Simulation summary

r2SCAN+D3(BJ) run on Bi2Te3-type In2Te3, shear strain of +6.75% between the [1-100] and [11-20] directions finished: DOS near EF (about ±0.2 eV) = 0.259 states/eV per atom, strain energy per atom = 10.61 meV/atom, shear component of the stress tensor = 1.617 GPa
TASK run on TiVCr2N4 in Pmmm finished: calculated Eg = 0.0 eV
GAM run on Ga2BN3 in Imm2, at 2.5 GPa finished: electron band mass = 0.27 mₑ
DFT-LDA run on CrPd4Au3 in I4/mmm, spin-paired calculation finished: DOS near EF (about ±0.4 eV) = 1.160 states/eV per atom
rev-vdW-DF2 run on HfGeSeTe3 in Cmc21 finished: average volume per atom = 29 Å³/atom
SOGGA run on Ti5In3 in P63/mcm finished: average volume per atom = 18 Å³/atom
DFT (PBEsol) run on Ta6Al7 in R-3m, -1% strain applied along the [11-20] axis finished: average volume per atom = 16 Å³/atom
HSE06+D3 run on InGa7Te3Se5 in P3m1, -3% biaxial strain in the (0001) plane finished: average volume per atom = 26 Å³/atom
DFT (PBEsol) run on Ir2Ni4Sn2C in P4/mmm finished: E_form = -0.1 eV per atom
r2SCAN+D3(BJ) run on Ge3SSe5 in P31m finished: average volume per atom = 22 Å³/atom
optB86b-vdW run on Sr2InAg4Ga3 in P-4m2 finished: DOS near EF (about ±0.2 eV) = 0.485 states/eV per atom
DFT (PBEsol) run on SnMg2F6 in P-62m, -0.5% strain applied along the [0001] axis finished: calculated Eg = 3.8 eV
PET-OMAD-S (machine-learned potential) run on LiBa2PtO6 in P4/mmm, P4/mmm-type order, 33% pairs of dissimilar atoms finished: average volume per atom = 13 Å³/atom
r2SCAN meta-GGA run on AgPtCu2 in P2/c, +1% biaxial strain parallel to (001) finished: d_max from Pt to its first coordination shell = 2.823 Å, (001) out-of-plane strain = -0.831 %
PBEsol+DMFT run on Sc3Mn2IrSnGe2 in Amm2, +4.5% uniaxial strain along [010] finished: long-time d-shell moment in the paramagnet (maximum over sites) = 3.056 Bohr magnetons, largest instantaneous d-shell magnetic moment = 3.313 Bohr magnetons
SCAN run on CoNi in P-3m1 (remark: doubtful: it includes the strain energy of another functional's geometry) finished: E_form = 0.0 eV per atom
HSE06 hybrid DFT run on Fe4ZnGa3 in R-3m finished: magnetic moment = 1.4 μB/atom
DFT (PBEsol) run on NiPt2PdSi4 in Pm (remark: doubtful: the average over energy may be far from the value at the Fermi level itself, and can even change the other way) finished: DOS near EF (about ±0.2 eV) = 0.273 states/eV per atom
r2SCAN meta-GGA run on BaZnPb2 in I4/mmm, +0.5% strain applied along the [110] axis finished: mean lateral strain ε_lat = -0.154 %
DFT-LDA run on TiWS2Se2 in P-3m1, -0.5% biaxial strain parallel to (0001) finished: calculated Eg = 0.0 eV
r2SCAN+D3(BJ) run on C18H12Cl4 in P-1 finished: mass per unit volume = 1.545 g/cm3, mean distance to the closest neighbouring atom = 1.214 Å, unit cell dimension a = 7.254 Å, b lattice parameter = 7.301 Å, unit-cell parameter c = 8.364 Å, mean distance between the Cl site and its first-shell neighbors = 1.734 Å
DFT (PBEsol) run on VSe in P63/mmc (remark: not the ground state) finished: magnetic moment = 1.0 μB/atom
DFT (PBEsol) run on NiVO4 in P2/c, -2.25% strain applied along the [010] axis finished: calculated Eg = 0.0 eV
r2SCAN meta-GGA run on Cs2VCl5Br in I4mm finished: E_form = -1.8 eV per atom